DFT results

Crystal, Symmetry, Theory, Bulk modulus B0 [GPa]
Sn2SeS3, Pm, r2SCAN+rVV10, 34
tetragonal NiAl2S4, P4_122, r2SCAN, 101
monoclinic La6CN2, C2/m, r2SCAN+rVV10, 44
hexagonal ZrCuSn, P6_3mc, r2SCAN, 112
orthorhombic V5Zn, Cmmm, r2SCAN, 131
Cu6CoF12, P-1, r2SCAN+U, 78
orthorhombic Mg2CrGa3, Cmcm, r2SCAN, 70
monoclinic C12H8O2S, P2_1, r2SCAN+rVV10, 11